First-principles data

According to r2SCAN+D3(BJ), As incorporated on the O sublattice in Ba2 O6 Sn1 Zr1 (Fm-3m) (substituted fraction x = 1/24) has a substitution energy of 8.8 eV. According to LDA, Sb incorporated on the Si sublattice in Cr3Si-type Mo$_3$Si (substituted fraction x = 1/8) (remark: doubtful: it includes the strain energy of another functional's geometry) has a substitution energy of 1.9 eV. At the r²SCAN level, N substituting for P in black P (Cmce) (1 in 24) (remark: doubtful: it includes the strain energy of another functional's geometry) shows a substitution energy of 0.8 eV. At the LDA level, Ir incorporated on the Pd sublattice in Pd1 Se2 (Pbca) (substituted fraction x = 1/8) (remark: doubtful: it includes the strain energy of another functional's geometry) shows a substitution energy of 0.3 eV. According to SCAN+rVV10, Li incorporated on the Cu sublattice in Al2 Co1 Cu1 Ni1 (P3m1) (substituted fraction x = 1/6) (remark: doubtful: it includes the strain energy of another functional's geometry) has a substitution energy of 0.5 eV. According to HSE, W incorporated on the Bi sublattice (site 2 of 2) in monoclinic BaBiO$_3$ (C2/m) (substituted fraction x = 1/6) (remark: doubtful: it includes the strain energy of another functional's geometry) has a substitution energy of -5.3 eV. According to HSE, Zn incorporated on the Si sublattice (6-fold site) in benitoite-type BaSi$_4$O$_9$ (substituted fraction x = 1/8) (remark: doubtful: it includes the strain energy of another functional's geometry) has a substitution energy of 9.6 eV. According to HSE, Ag incorporated on the Rh sublattice (next to 6 Sc and 2 Zr) in Rh6 Sc5 Zr1 (C2/m) (substituted fraction x = 1/18) has a substitution energy of 2.4 eV. According to LDA, Mo incorporated on the vanadium sublattice in O7 Sc3 V1 (C222$_1$) (substituted fraction x = 1/4) (remark: doubtful: it includes the strain energy of another functional's geometry) has a substitution energy of 2.0 eV. According to HSE, Zn incorporated on the Mg sublattice (next to 1 Ca and 11 Mg) in Ca1 Mg8 (I4/mmm) (substituted fraction x = 1/24) has a substitution energy of 0.0 eV. According to r²SCAN, Ni incorporated on the Si sublattice in Ge3 Si3 Ti10 (P-62m) (substituted fraction x = 1/6) has a substitution energy of 1.8 eV. According to GGA-PBEsol, B incorporated on the N sublattice (site 2 of 4) in N4 Nb7 Ta1 (P3m1) (substituted fraction x = 1/16) (remark: doubtful) has a substitution energy of 1.3 eV. According to r²SCAN, Sc substituting for La (3-fold site) in LaB2C (R-3m) (1 in 6) has a substitution energy of 0.2 eV. At the rev-vdW-DF2 level, Cu incorporated on the Ga sublattice in Ga1 Ge1 La1 (P3m1) (substituted fraction x = 1/8) (remark: doubtful: it includes the strain energy of another functional's geometry) shows a substitution energy of 0.1 eV. According to PET-OMat-S (machine-learned potential), Cu incorporated on the Al sublattice in B2 PdAl (substituted fraction x = 1/16) has a substitution energy of 0.9 eV. At the r²SCAN level, Ge incorporated on the Al sublattice in Al1 Ca1 Cu2 S4 (I-42m) (substituted fraction x = 1/4) shows a substitution energy of 1.8 eV.